Computed values

Br2Co (#164), (10-11) slab, Br-terminated, with Co beneath, from the bulk band edges | HSE06 | electron affinity (EA) 4.4 eV